Al7MgBa2 in P-4m2 was studied in PBEsol, where its electron-phonon resistivity at 300 K equals 25.3 micro-ohm cm.
InNa2CsCl6 in R3 was studied in r2SCAN, where its volume per atom equals 28.7 Å³/atom.
Ba2AgAuO4 in C2/m was studied in SevenNet-l3i5 (machine-learned potential), where its volume per atom equals 18.8 Å³/atom.
Mn2CdGe in I4mm was studied in PET-OMat-S (machine-learned potential), where its modulus of rigidity (Hill average) equals 34.10 GPa, its Young's modulus (Voigt–Reuss–Hill average) equals 79.19 GPa, its elastic constant C11 equals 105.2 GPa, its elastic constant C12 equals -6.98 GPa, its elastic constant C13 equals 15.07 GPa and its elastic constant C33 equals 94.21 GPa.